Calculated properties

Ca4Mg4Si3Ge (space group I4mm, no. 107) by HSE06 -> mixing enthalpy with respect to P4/nmm CaMgGe and P4/nmm CaMgSi 0.118 meV per atom
Ca4Mg4SiGe3 (space group I4mm, no. 107) by PBEsol -> mixing enthalpy with respect to P4/nmm CaMgGe and P4/nmm CaMgSi 0.027 meV per atom